Computed values

When CsCoRhS$_3$ (space group P2$_1$/m, monoclinic) is calculated with HSE06, the calculated band gap is 2.05 eV.
When Ruddlesden–Popper antiperovskite Li$_7$O$_2$Br$_3$ is calculated with HSE06, the calculated band gap is 5.93 eV.
We ran HSE06 on KAg2AsSe3S (space group Cm) and found that its calculated band gap is 1.27 eV.
When K$_2$Ta$_3$WO$_{12}$ (space group R-3m, rhombohedral) is calculated with HSE06, the calculated band gap is 0.00 eV.
We ran HSE06 on FrHo5S8 (space group C2/m) (remark: 4f levels left out) and found that its calculated band gap is 3.00 eV.
When Fr3NbTeS3 (space group R3m) is calculated with HSE06, the calculated band gap is 2.95 eV.
When K$_3$YTh$_2$S$_6$ (space group C2/m, monoclinic) is calculated with HSE06, the calculated band gap is 0.00 eV.
We ran HSE06 on CaBr2·H2O (space group Pnma) and found that its calculated band gap is 5.58 eV.
When Pd$_3$PtGe$_2$ (space group Ibam, orthorhombic) is calculated with HSE06, the calculated band gap is 0.00 eV.
When AgCu$_2$F$_6$ (space group C2/m, monoclinic) is calculated with r2SCAN+U, the calculated band gap is 1.09 eV.
We ran GW (G0W0 from r2SCAN) on FeAsS (space group P21/c) and found that its calculated band gap is 0.88 eV. In the lab, it shows a band gap of 0.78 eV.
When RhIn5 (space group Pmma) is calculated with r²SCAN, the calculated band gap is 0.00 eV.
When IrPt$_4$Cu$_3$ (space group I4/mmm, tetragonal) is calculated with r²SCAN, the calculated band gap is 0.00 eV.
We ran r2SCAN+U on TlMo6O17 (space group P-3m1) and found that its calculated band gap is 0.00 eV. Measurements on TlMo6O17 (P-3m1) find a band gap of 0 eV (metallic, no gap).
We ran HSE06 on β-tridymite silica and found that its calculated band gap is 7.16 eV. Measurements on SiO2 (amorphous, fused silica) find a band gap of 9.0 eV (298 K).
When Li$_2$CaEuF$_8$ (space group I-4, tetragonal) is calculated with HSE06, the calculated band gap is 0.39 eV.
When LiPtRhO4 (space group Imma) is calculated with HSE06, the calculated band gap is 2.82 eV.
We ran r²SCAN on Mg$_{12}$RhZn$_6$ (space group R-3, rhombohedral) and found that its calculated band gap is 0.00 eV.
We ran r2SCAN+U on LiPuF4 (space group I41/a) and found that its calculated band gap is 1.96 eV.
When PuO2(SeO3) (space group P21/m) is calculated with HSE06, the calculated band gap is 3.01 eV.
When YCo4Sn4Ge2 (space group I-42m) is calculated with r²SCAN, the calculated band gap is 0.00 eV.
We ran r²SCAN on RaRhIrO$_6$ (space group P312, trigonal) and found that its calculated band gap is 0.00 eV.
When Ti$_4$TaCo$_5$ (space group P4/mmm, tetragonal) is calculated with r²SCAN, the calculated band gap is 0.00 eV.
When Li$_3$Ba$_2$MgBi$_4$ (space group P-4m2, tetragonal) is calculated with r2SCAN+rVV10, the calculated band gap is 0.00 eV.